Simulation summary

Formula	Space group	System	Functional	Surface energy σ [J/m²]
CaLaYAg	P4mm	(110) surface, 12.8 Å film	SevenNet-l3i5 (machine-learned potential)	0.47